Q: What does r2SCAN give for monoclinic Ta2P4O15 (P21, no. 4)?
A: The net spin moment is 0.00 μ_B/atom.

Task: estimate the r²SCANh result for rhombohedral LaAgO2 (R-3m, no. 166).
Answer: mean atomic volume 19.4 A^3/atom

Task: estimate the r2SCAN result for orthorhombic MnFeB2 (Amm2, no. 38).
Answer: rigidity modulus 188 GPa and Young's modulus E 446 GPa

Task: estimate the r²SCAN+U result for a (010)-oriented surface of monoclinic ferrous titanate (FeTiO3) (Cc, no. 9).
Answer: adsorption energy of atomic hydrogen on a surface anion -0.27 eV

Task: estimate the r2SCAN result for a (001)-oriented surface of tetragonal Rb4Ca3F10 (I4/mmm, no. 139).
Answer: surface formation energy 0.23 J m⁻²

Task: estimate the rev-vdW-DF2 result for SrInP (P4/nmm).
Answer: density ρ 4.52 g cm⁻³, energy relative to competing phases 27 meV per atom and DOS at E_F 0.26 per eV per atom

Q: What does r2SCAN give for a neutral O vacancy in MgZnSnO4 (Imma) (O-rich)?
A: The energy of formation is 4.74 eV.

Q: What does r²SCAN+rVV10 give for tetragonal Ca11Bi10 (I4/mmm, no. 139)?
A: The E_form is -0.98 eV atom⁻¹.

Q: What does r2SCAN give for a (104)-oriented surface of tetragonal PdCu3Au4 (P4/mmm, no. 123)?
A: The ΔE_ads(OH) at the r²SCAN level is 0.13 eV, the ΔE_ads(OOH) at the r²SCAN level is 3.67 eV and the r2SCAN adsorption energy difference (OH minus OOH) is -3.538 eV.

Q: What does r²SCAN+rVV10 give for orthorhombic Y4SbS2 (Cmcm, no. 63)?
A: The E_form is -1.74 eV atom⁻¹.

Q: What does r2SCAN give for a (010)-oriented surface of orthorhombic V3Mn4Al (Pmmm, no. 47)?
A: The surface formation energy is 2.16 J m⁻².

Q: What does r2SCAN give for the (20-1) surface of Ca2RuSi2 (C2/m)?
A: The vacuum work function is 2.40 eV.